Task: estimate the G0W0@ωB97X-D3(BJ)//ωB97X-D3(BJ) result for gaseous InCl(NEtMe) (name: chloro(ethylmethylamido)indium) (remark: not checked against measurements).
Answer: E_B of occupied level 13 (numbered from the HOMO, degenerate levels grouped) 14.9 eV, E_B of occupied level 14 (numbered from the HOMO, degenerate levels grouped) 15.3 eV, E_B of occupied level 15 (numbered from the HOMO, degenerate levels grouped) 15.8 eV, E_B of occupied level 16 (numbered from the HOMO, degenerate levels grouped) 16.2 eV, E_B of occupied level 17 (numbered from the HOMO, degenerate levels grouped) 16.3 eV and E_B of occupied level 18 (numbered from the HOMO, degenerate levels grouped) 16.9 eV

Q: What does G0W0@ωB97X-D3(BJ)//ωB97X-D3(BJ) give for gaseous WOBr4 (name: tetrabromooxotungsten) (remark: not checked against measurements)?
A: The E_B of occupied level 13 (numbered from the HOMO, degenerate levels grouped) is 29.7 eV.

Q: What does G0W0@ωB97X-D3(BJ)//ωB97X-D3(BJ) give for gaseous Mo(NtBu)Br (name: bromo(tert-butylimido)molybdenum) (remark: not checked against measurements)?
A: The E_B of occupied level 13 (numbered from the HOMO, degenerate levels grouped) is 14.3 eV, the E_B of occupied level 14 (numbered from the HOMO, degenerate levels grouped) is 15.6 eV, the E_B of occupied level 15 (numbered from the HOMO, degenerate levels grouped) is 15.9 eV, the E_B of occupied level 16 (numbered from the HOMO, degenerate levels grouped) is 18.1 eV, the E_B of occupied level 17 (numbered from the HOMO, degenerate levels grouped) is 22.7 eV and the E_B of occupied level 18 (numbered from the HOMO, degenerate levels grouped) is 23.0 eV.

Task: estimate the G0W0@ωB97X-D3(BJ)//ωB97X-D3(BJ) result for gaseous BMe2(PH3) (name: dimethyl(phosphine)boron) (remark: not checked against measurements).
Answer: E_B of occupied level 13 (numbered from the HOMO, degenerate levels grouped) 15.7 eV, E_B of occupied level 14 (numbered from the HOMO, degenerate levels grouped) 21.6 eV, E_B of occupied level 15 (numbered from the HOMO, degenerate levels grouped) 21.6 eV and E_B of occupied level 16 (numbered from the HOMO, degenerate levels grouped) 22.6 eV

Task: estimate the G0W0@ωB97X-D3(BJ)//ωB97X-D3(BJ) result for gaseous NiF(dmap) (name: (1-dimethylamino-2-propoxo)fluoronickel) (remark: not checked against measurements).
Answer: E_B of occupied level 13 (numbered from the HOMO, degenerate levels grouped) 12.4 eV, E_B of occupied level 14 (numbered from the HOMO, degenerate levels grouped) 12.7 eV, E_B of occupied level 15 (numbered from the HOMO, degenerate levels grouped) 12.8 eV, E_B of occupied level 16 (numbered from the HOMO, degenerate levels grouped) 13.0 eV, E_B of occupied level 17 (numbered from the HOMO, degenerate levels grouped) 13.1 eV and E_B of occupied level 18 (numbered from the HOMO, degenerate levels grouped) 13.3 eV

Task: estimate the G0W0@ωB97X-D3(BJ)//ωB97X-D3(BJ) result for gaseous Nb(NtBu)H (name: (tert-butylimido)hydridoniobium) (remark: not checked against measurements).
Answer: E_B of occupied level 13 (numbered from the HOMO, degenerate levels grouped) 17.3 eV, E_B of occupied level 14 (numbered from the HOMO, degenerate levels grouped) 22.1 eV, E_B of occupied level 15 (numbered from the HOMO, degenerate levels grouped) 22.4 eV, E_B of occupied level 16 (numbered from the HOMO, degenerate levels grouped) 26.3 eV and E_B of occupied level 17 (numbered from the HOMO, degenerate levels grouped) 38.6 eV

Task: estimate the G0W0@ωB97X-D3(BJ)//ωB97X-D3(BJ) result for gaseous RhBr(CO)3 (name: bromotricarbonylrhodium) (remark: not checked against measurements).
Answer: E_B of occupied level 13 (numbered from the HOMO, degenerate levels grouped) 20.3 eV, E_B of occupied level 14 (numbered from the HOMO, degenerate levels grouped) 22.8 eV and E_B of occupied level 15 (numbered from the HOMO, degenerate levels grouped) 36.1 eV

Task: estimate the G0W0@ωB97X-D3(BJ)//ωB97X-D3(BJ) result for gaseous Rh(NH2) (name: amidorhodium) (remark: not checked against measurements).
Answer: E_B of occupied level 13 (numbered from the HOMO, degenerate levels grouped) 25.2 eV

Task: estimate the G0W0@ωB97X-D3(BJ)//ωB97X-D3(BJ) result for gaseous MoCl5(OH) (name: pentachloro(hydroxo)molybdenum) (remark: not checked against measurements).
Answer: E_B of occupied level 13 (numbered from the HOMO, degenerate levels grouped) 15.4 eV, E_B of occupied level 14 (numbered from the HOMO, degenerate levels grouped) 19.0 eV, E_B of occupied level 15 (numbered from the HOMO, degenerate levels grouped) 24.7 eV, E_B of occupied level 16 (numbered from the HOMO, degenerate levels grouped) 25.1 eV, E_B of occupied level 17 (numbered from the HOMO, degenerate levels grouped) 25.6 eV and E_B of occupied level 18 (numbered from the HOMO, degenerate levels grouped) 32.0 eV

Q: What does G0W0@ωB97X-D3(BJ)//ωB97X-D3(BJ) give for gaseous Ta(NEt2)3 (name: tris(diethylamido)tantalum) (remark: not checked against measurements)?
A: The E_B of occupied level 13 (numbered from the HOMO, degenerate levels grouped) is 14.2 eV, the E_B of occupied level 14 (numbered from the HOMO, degenerate levels grouped) is 14.3 eV, the E_B of occupied level 15 (numbered from the HOMO, degenerate levels grouped) is 15.3 eV, the E_B of occupied level 16 (numbered from the HOMO, degenerate levels grouped) is 15.7 eV, the E_B of occupied level 17 (numbered from the HOMO, degenerate levels grouped) is 15.9 eV and the E_B of occupied level 18 (numbered from the HOMO, degenerate levels grouped) is 16.3 eV.

Q: What does G0W0@ωB97X-D3(BJ)//ωB97X-D3(BJ) give for gaseous Ti(OtBu)2 (name: bis(tert-butoxo)titanium) (remark: not checked against measurements)?
A: The E_B of occupied level 13 (numbered from the HOMO, degenerate levels grouped) is 17.9 eV, the E_B of occupied level 14 (numbered from the HOMO, degenerate levels grouped) is 18.4 eV, the E_B of occupied level 15 (numbered from the HOMO, degenerate levels grouped) is 22.3 eV, the E_B of occupied level 16 (numbered from the HOMO, degenerate levels grouped) is 24.5 eV and the E_B of occupied level 17 (numbered from the HOMO, degenerate levels grouped) is 29.6 eV.

Task: estimate the G0W0@ωB97X-D3(BJ)//ωB97X-D3(BJ) result for gaseous RuH(PF3)2 (name: hydridobis(trifluorophosphine)ruthenium) (remark: not checked against measurements).
Answer: E_B of occupied level 13 (numbered from the HOMO, degenerate levels grouped) 17.1 eV, E_B of occupied level 14 (numbered from the HOMO, degenerate levels grouped) 18.3 eV, E_B of occupied level 15 (numbered from the HOMO, degenerate levels grouped) 18.6 eV, E_B of occupied level 16 (numbered from the HOMO, degenerate levels grouped) 19.1 eV, E_B of occupied level 17 (numbered from the HOMO, degenerate levels grouped) 22.3 eV and E_B of occupied level 18 (numbered from the HOMO, degenerate levels grouped) 37.9 eV